Calculated properties

r2SCAN+rVV10 gives the reaction MoO2Cl2 → MoOCl2* + O* at a full inhibitor layer of ethanol (bound by EtOH → C2H5O* + H*; 5.1 per nm²) on clean C54-TiSi2(001) (surface cell area 1.57 nm²) (remark: not checked against measurements; from a constrained structure, not a true saddle; the inhibitors move aside, over an unknown barrier; the slab has a lower form; the top may be a constrained point on the way into the layer) a transition-state energy (relative to the separated reactants) of -0.29 eV and a shift of the transition-state energy by the inhibitor (inhibited less uninhibited surface, each at its best site) of 5.04 eV.
LAK + Boltzmann transport with a constant mean free path gives Hf5Sn4 (P63/mcm, no. 193) (r2SCAN-optimized geometry) (remark: the same calculation in r2SCAN missed its lab check; so anisotropic that a polycrystal's value can lie far from the mean) an ordinary weak-field Hall coefficient at 295 K (negative if electron-like) (field along a) of 3.87 ×10⁻¹⁰ m³/C, an ordinary weak-field Hall coefficient at 295 K (negative if electron-like) (field along c) of 0.001 ×10⁻¹⁰ m³/C and an ordinary weak-field Hall coefficient at 295 K (negative if electron-like) (averaged over directions) of 2.58 ×10⁻¹⁰ m³/C.
HSE06 (partly with r2SCAN force constants) + T-matrix and Boltzmann transport gives the Sn_In defect in InP (indium(III) phosphide) (q = +1, defect density 1×10²⁰ cm⁻³, without phonon-carrier scattering) (remark: the same calculation in r2SCAN missed its lab check on dopants that give free carriers; the defect's scattering is probably a little low) a reduction of the lattice thermal conductivity at 300 K of 16 % and an added thermal resistivity at 300 K of 2.7 m K/kW.
rev-vdW-DF2 gives H_ad–Re_Mo complex, free-standing 2H-phase MoSe2 single layer (remark: the same atoms are lower as another defect; such values missed their lab check) a transition level above valence band (0/-1) of 1.97 eV, a transition level below conduction band (0/-1) of -0.47 eV and a transition level relative to the vacuum level (0/-1) of -3.57 eV.
DLPNO-CCSD(T)/CBS//B3LYP-D4 plus ωB97M-V/SMD solvation gives the Si–Cl cleavage step in the wet etching of SiO2 containing residual Cl by aqueous HF2⁻ (cluster model Si(OSiH3)(OH)2-Cl) (3 extra explicit H2O, [etchant] = 1 M, associative pathway) (remark: this method missed its lab check) a Gibbs energy barrier at 25 °C (largest rise from the reactants or any minimum reached first) of 31.5 kJ/mol and a log10 of the Eyring rate per bond in s⁻¹ (25 °C, 1 mol/L of etchant) of 7.3.
scalar-relativistic ωB97M-V predicts that an isolated pair of neutral K and Br atoms (lowest electronic state found, head-on collision, by centre-of-mass energy) (remark: not checked against measurements) has a distance of closest approach (at 1 eV) of 1.977 Å, a distance of closest approach (at 3 eV) of 1.886 Å, a distance of closest approach (at 10 eV) of 1.682 Å, a distance of closest approach (at 30 eV) of 1.394 Å, a distance of closest approach (at 100 eV) of 1.064 Å and a distance of closest approach (at 300 eV) of 0.789 Å.
HSE06 on r2SCAN geometries gives an O atom (bonded to 2 In and 1 Ga; 3.35 Å from the defect) at interstitial H (charge -1; as H on metal; nearest metals Ga at 1.6 Å, Zn at 2.0 Å, In at 2.7 Å, Zn at 3.0 Å and Zn at 3.3 Å) in amorphous In-Ga-Zn-O (In:Ga:Zn = 4:2:3) (remark: such values missed their lab check; a learned potential made the glass; usually not the lowest form at this charge) a quadrupole coupling C_Q of ¹⁷O of 4.99 MHz.
HSE06-D3(BJ)//r2SCAN+rVV10 with a ωB97M-V cluster correction gives the reaction Si2H6(g) → Si2H5* + H* (dissociative adsorption) at the two atoms of one dimer (bare Ge and bare Ge) on Ge(001)-(2×1):H surface, apart from the reacting sites (2.56 nm² supercell) (remark: r2SCAN+rVV10 missed its lab check on barriers) an activation barrier (from the adsorbed state) of 0.72 eV, a transition-state energy (relative to the separated reactants) of 0.11 eV, a reverse barrier of 2.01 eV and an overall barrier (largest rise from any state to a later one) of 0.72 eV.
rev-vdW-DF2 predicts that Mo-substitutional W in freestanding ML 2H-MoS2 has a most stable charge with Fermi level in mid gap of 0.00 e.
optB88-vdW//r2SCAN+rVV10 predicts that the reaction Ta(NMe2)5 → Ta(NMe2)4* + NMe2* (Ta(NMe2)5 = pentakis(dimethylamido)tantalum) on bare (110) face of tungsten (surface cell area 1.13 nm²) (remark: r2SCAN+rVV10 missed its lab check on barriers; the adsorbed molecule has a nearly broken bond) has an activation barrier (from the adsorbed state) of -0.03 eV.
optB88-vdW//r2SCAN+rVV10 gives the reaction O-H* + RuCp2 → O-Ru(C5H5)* + CpH (RuCp2 = bis(cyclopentadienyl)ruthenium) at a full inhibitor layer of acetic acid (bound by AcOH + OH* → C2H3O2* + H2O; 0.7 per nm²) on amorphous SiO2 with a methylated surface, used as a model of SiOCH, having 2.8 Si-CH3 and 1.4 OH per square nanometer (surface cell area 1.45 nm²) (remark: not checked against measurements; one patch of a glass that a learned potential made; the slab may have a lower form) a transition-state energy (relative to the separated reactants) of 1.62 eV, an activation barrier (from the adsorbed state) of 2.35 eV, a shift of the transition-state energy by the inhibitor (inhibited less uninhibited surface, each at its best site) of 0.57 eV, a reaction energy (from the separated reactants to the adsorbed products) of 0.78 eV and a reaction energy (from the separated reactants to the separated products) of 2.24 eV.
r2SCAN on HSE06 geometries predicts that V_O–Sn_Hf in monoclinic hafnium dioxide (P21/c, no. 14) (charge -1, spin 1/2, on the O site with 3 Hf at a mean 2.08 Å, about C1 symmetry, nucleus: O with 3 Hf at 2.07 to 2.18 Å, 2.53 Å from the atom with the most spin) has a quadrupole coupling eQVzz/h of ¹⁷O of -1.26 MHz and a net spin on the atom (in its Voronoi cell) of 0.030 electrons.
PBE0-D3(BJ) on r2SCAN+rVV10 geometries gives the reaction Si-O + H2 → Si-H + H-O of one molecule with one Si-O bond in amorphous SiO2 (OH/Si = 1/6, modeled as Si36O75H6) (for cleavage of one 1.63 Å bond selected for a low transition-state energy, where the attacked Si has 4 O neighbors and the departing O has 2 Si neighbors, with an Si–O–Si angle of 138°) (remark: not checked against measurements; the glass is a bond-switching model) an energy of the molecule beside the bond before it reacts (relative to the free gas and the empty glass) of -0.13 eV.
r2SCAN+rVV10 predicts that the reaction HfH3* + F* + SiH4(g) → HfH4* + SiH3F(g) at a top Hf atom (originally bonded to 6 F) on (100) surface of HfF4 (1.52 nm² supercell) (remark: not checked against measurements) has a reaction energy of the ligand's uptake of 0.98 eV.
CCSD(T)//PBE0-D3(BJ) predicts that the gas-phase reaction SiH2Cl2 → SiCl2 + H2 has a reaction enthalpy at 298 K of 148.8 kJ/mol.
DD-PBE0 on HSE06 geometries gives the Ge_N defect in GaN (gallium(III) nitride) (charge +1, spin 1, about C3v symmetry, nucleus: Ga with 3 N at 1.90 to 1.92 Å and 1 Ge at 2.35 Å, 2.35 Å from the atom with the most spin, mean of 3 alike) a quadrupole coupling eQVzz/h of ⁶⁹Ga of 38.7 MHz and a net spin on the atom (in its Voronoi cell) of 0.132 electrons.
transition-state theory on rev-vdW-DF2//r2SCAN+rVV10 (no better than guessing on published processes) gives the initial uptake of tricarbonyl(trimethylenemethane)ruthenium after the inhibitor acetic acid (100 Pa; a full layer wherever it stays) on bare Ru(0001) versus methylated amorphous SiO2 (a model of SiOCH), with 2.8 Si-CH3 and 1.4 OH per nm² (precursor pressure at the surface 10 Pa) (remark: this method missed its lab check on sticking probabilities; first steps on ideal surfaces, not a film's selectivity; one patch of a glass that a learned potential made; the slab may have a lower form; this approach missed its lab check on selectivity; uptake on Ru(0001) is rough; uptake on SiOCH may be too high) a log10 of the uptake rate on Ru(0001) over that on SiOCH (150 °C) of -8.9, a log10 of the uptake rate on Ru(0001) over that on SiOCH (250 °C) of -7.3 and a log10 of the uptake rate on Ru(0001) over that on SiOCH (350 °C) of -6.2.
HSE06-D3(BJ)//r2SCAN+rVV10 with a CCSD(T) cluster correction predicts that the etch step (*Si)2(*SiCl)Si• + XeF2(g) → (*Si)2(*SiCl)SiF + XeF(g) (the dangling bond taking F from XeF2) on Si(100)(2×1) with two Cl atoms per dimer (one on each Si) (cell area 1.18 nm²) (remark: this method missed its lab check on barriers; no saddle was found; semilocal DFT tends to lower or remove radicals' barriers) has an overall barrier (largest rise from any state to a later one, desorption included) of 0.18 eV.
PBE0-D3(BJ)/SMD//B3LYP-D4 with 12 explicit outer waters predicts that the aqueous hydrolysis step [WO3(H3SiO4)]⁻ + H2O → [WO3(H2SiO4)(H2O)]²⁻ + H⁺ (ligand, in any protonation state: silicate) (remark: the same calculation in ωB97M-V/SMD missed its lab check; the method's mean absolute error on like measurements is 2.2 log units) has a pKa at 25 °C of 16.2.
ωB97M-V//ωB97X-D3(BJ) predicts that the gas-phase dissociation TaCl4(NC4H8)⁺ → TaCl4 + NC4H8⁺ (rearranged) (ligand: pyrrolidino) (remark: not checked against measurements) has a dissociation energy at 0 K of 0.09 eV.
ωB97M-V//ωB97X-D3(BJ) predicts that the gas-phase dissociative ionization e⁻ + AlH(OiPr) → Al(OiPr) + H⁺ + 2 e⁻ (remark: not checked against measurements) has a thermochemical threshold energy at 0 K of 14.74 eV.
harmonic transition-state theory on RPBE//rev-vdW-DF2 gives the surface reaction Al(CH3)3I_ads → Al(CH3)2I_ads + CH3_ads at the Al-terminated (001) surface of θ-CuAl2 a log10 of the forward rate constant in s⁻¹ (200 °C) of 8.9, a log10 of the forward rate constant in s⁻¹ (300 °C) of 9.6, a log10 of the forward rate constant in s⁻¹ (400 °C) of 10.1 and a log10 of the backward rate constant in s⁻¹ (300 °C, per site at unit coverages) of 5.1.
r2SCAN+rVV10 gives tetragonal (P42/nmc) ZrO2 with Mg on 6.25% of the cation sites and compensating vacancies on 3.12% of the O sites (clamped to the polar phase's (111) plane at +2% biaxial strain, in its own lowest orientation, one quasi-random Zr30Mg2O62 cell) (remark: the tetragonal cell is distorted, and is tetragonal only on average) a mean Born effective charge of Mg of 2.24 e, a mean Born effective charge of Zr of 5.30 e and a mean Born effective charge of O of -2.64 e.
scalar-relativistic r2SCAN predicts that an isolated pair of neutral Ar and Bi atoms (lowest electronic state found) has an energy of the next electron configuration found above the lowest (0.9 Å apart) of 0.45 eV, an energy of the next electron configuration found above the lowest (2.2 Å apart) of 0.81 eV, an energy of the next electron configuration found above the lowest (2.4 Å apart) of 0.10 eV, an energy of the next electron configuration found above the lowest (2.6 Å apart) of 0.45 eV and an energy of the next electron configuration found above the lowest (2.8 Å apart) of 0.86 eV.
CCSD(T)//ωB97X-D3(BJ) gives the gas-phase dissociative electron attachment e⁻ + Zn(NHMe) → Zn + NHMe⁻ (remark: not checked against measurements) a thermochemical threshold energy at 0 K of 0.30 eV.
ωB97X-D3(BJ) gives an intermediate of the gas-phase reaction HN(CH3)2 + SiCl(OSiH3)3 → HCl + Si(OSiH3)3(N(CH3)2) (singlet, whose only reacting bonds are the old H-N and the new Si-N; second reactant: a molecular model of a chloride; surface modeled: silica) an entropy at 298 K and 1 bar relative to the separated reactants of -206.6 J/(mol K) and a total Hirshfeld charge on the first reactant's atoms of 0.38 e.
DFT (PBEsol) predicts that monoclinic (P21/c) HfO2 with La on 3.12% of the cation sites, Gd on 3.12% of the cation sites and compensating vacancies on 1.56% of the O sites (stress-free, one quasi-random Hf30LaGdO63 cell) (remark: not checked against measurements) has a shortest edge of the pseudocubic cell of 5.121 Å, a middle edge of the pseudocubic cell of 5.205 Å and a longest edge of the pseudocubic cell of 5.292 Å.
ωB97M-V//ωB97X-D3(BJ) predicts that the gas-phase DEA channel Ru(CO)4(PH3) + e⁻ → Ru(CO)4⁻ + PH3 (remark: not checked against measurements) has a thermochemical threshold energy at 0 K of -0.50 eV.
rev-vdW-DF2//r2SCAN+rVV10 gives the reaction GaMe3 → GaMe2* + Me* (GaMe3 = trimethylgallium) at a full inhibitor layer of (dimethylamino)trimethylsilane (bound by SiMe3(NMe2) → SiC5H14N* + ½ H2; 2.0 per nm²), less one molecule per cell, on bare (110) face of molybdenum (surface cell area 1.54 nm²) (remark: not checked against measurements; from a constrained structure, not a true saddle; the true top may be higher) a transition-state energy (relative to the separated reactants) of -1.39 eV and an activation barrier (from the adsorbed state) of 0.27 eV.
DFT (r2SCAN) predicts that RhSi (rhodium monosilicide) (Pnma, no. 62) (remark: not checked against measurements) has a product ρλ of resistivity and mean free path (constant mean free path, along a) of 109 ×10⁻¹⁶ Ω m², a product ρλ of resistivity and mean free path (constant mean free path, along b) of 15.8 ×10⁻¹⁶ Ω m², a product ρλ of resistivity and mean free path (constant mean free path, along c) of 30.5 ×10⁻¹⁶ Ω m² and a product ρλ of resistivity and mean free path (constant mean free path, averaged over directions) of 28.5 ×10⁻¹⁶ Ω m².
r2SCAN+rVV10 gives Au_6 supported on single-layer h-BN (before reaction with the surface) (remark: this method missed its lab check) an energy of the heaped or upright form less the flat-lying form of 0.12 eV.
TASK on r2SCAN geometries predicts that β-Ga2O3 (C2/m) with Al on 4.17% of the Ga sites (1.6×10²¹ cm⁻³) (periodic array of neutral dopants, site beside 6 O, at the undoped r2SCAN lattice, site symmetry m, no spin-orbit coupling) (remark: not checked against measurements; another form is close in energy, and other methods may prefer it) has a number of free carriers per dopant in the host's bands of 0.00.